## monoclinic In8PAs7 (space group Pm)
HSE06 results
theoretical min. direct gap: 0.267 eV

## monoclinic AlB7N8 (space group Cm), (001) biaxial strain, ε = +2%
PBE results
V/N: 7 Å³ per atom